| Formula | Space group | System | Functional | Computed E_gap [eV] |
|---|---|---|---|---|
| AuAsTe(100) surface | No. 12 | 5.9 Å slab | r2SCAN+rVV10 | 0.0 |
| MgIrZn2 | No. 139 | - | HISS+SOC | 0.0 |
| V3Cu2 | I4/mmm | (001) surface, 13.7 Å film | r²SCAN | 0.0 |
| MgHf2Pt4Zn(10-10) surface | No. 166 | 3.9 Å slab | HSE | 0.0 |